At the SCAN level, ordered NbSe₁.₅Te₀.₅ (space group P3m1, No. 156) (remark: doubtful: the average over energy may be far from the value at the Fermi level itself, and can even change the other way) shows a density of states within about 0.4 eV of the Fermi energy of 0.702 states/eV per atom.

According to MACE-MPA-0 (machine-learned potential), Li₂BaMgAs₂O₈ (space group P3̄, No. 147) has an E_f of -2.20 eV atom⁻¹.

At the PBEsol level, ordered Sc₀.₂₅In₀.₅Al₀.₂₅N (space group Cm, No. 8) shows a Debye temperature (elastic) of 451.8 K.

According to WC, a sheet of Sc3Sb5Te12 (remark: doubtful: it includes the strain energy of another functional's geometry) has a mixing energy relative to isostructural Sc₂Te₃ and Sb₂Te₃ sheets of -3.633 meV atom⁻¹.

At the PBE level, the (11-20) surface of Ga2S3 (space group R-3c) (6.2 Å film) shows a valence band maximum below the vacuum level of 6.17 eV.

According to PBEsol, a (100) slab of ZrTaIr₂Si₂ (space group Pmn2₁, No. 31) (5.8 Å film) has an average nearest-neighbour interatomic distance of 2.466 Å, a film thickness t from the outermost nuclear positions of 4.167 Å and a shortest interatomic distance of 2.281 Å.

According to PBEsol, a Pb substitutional on Ge (Pb_Ge) (site 1 of 2) in PtPd₃Ge₂Si₂ (space group Pm, No. 6) (25% Pb) has a density of states within about 0.4 eV of the Fermi energy of 0.271 states/eV per atom.

According to AM05, RuOs₃GeSn₃ (space group P1, No. 1) has a mean atomic volume of 16.4 Å3/atom.

At the HSE06@PBE level, a freestanding sheet of 2H-lead iodide (space group P3̄m1, No. 164) (1 layer) shows a calculated smallest valence-to-conduction band gap at the same k-point of 3.593 eV. As measured, bulk PbI2 (P-3m1) has a band gap of 2.32 eV (298 K, direct).

According to PBEsol, a (112̄0) slab of TlAlSSe (space group R3m, No. 160) (7.3 Å film) has a conduction band minimum below the vacuum level of 4.40 eV.

At the PBEsol level, a neutral Al-site vacancy (V_Al) in ordered AgGa₀.₅Al₀.₅Se₂ (space group I4̄, No. 82) (32-atom cell, from the pure elements) shows a formation energy of 3.93 eV.

According to PET-OMAD-S (machine-learned potential), a (010) slab of ordered Hf₀.₅Ti₀.₅Si (space group Pmn2₁, No. 31) (13.3 Å film) has a surface energy γ of 2.55 J m-2.